DFT results

Compound & Case & Functional & Remark & Result \\
\hline
clean (110) surface of molybdenum & surface Mo atom (bonded to 10 Mo, and to 2 C of the adsorbate; 0.1 Å above the adsorbate-free surface's top heavy atom; one of 2 alike) beside intact adsorbed (benzene)(1,3-cyclohexadiene)ruthenium, adsorbed at an areal density of 0.89/nm² & RPBE ΔSCF on r²SCAN+rVV10 geometries & its lab check passed, but had no case like this; partly dissociated, with a bond stretched by over 18% & core-level Mo 3d5/2 binding energy (from the Fermi level, calibrated to one measured line) 227.67 eV; core-level Mo 3d5/2 binding-energy shift (relative to the substrate's own line) -0.23 eV \\
a-SiO₂ (4.1 F/nm²) & Mo atom (bonded to 4 N) of intact adsorbed Mo(NtBu)2(NMe2)2, adsorbed at an areal density of 0.69/nm² & HSE06 ΔSCF on r²SCAN+rVV10 geometries & its lab check passed, but had no case like this; one small patch, and a learned potential made the glass; the surface is metastable, as it has a lower form; its calibration, in a metal, may not carry over; less sure for a transition metal in a compound & core-level Mo 3d5/2 binding energy (from the vacuum level of the adsorbate-free surface, calibrated to one measured line) 236.82 eV \\